Calculated properties

Within r2SCAN+SOC, Zr2Mo2SiGe (space group P21/m, monoclinic) (remark: doubtful: it includes the strain energy of another functional's geometry) is found to have an alloy formation enthalpy from the Pnma parent compounds ZrMoSi and ZrMoGe of -1.057 meV/atom.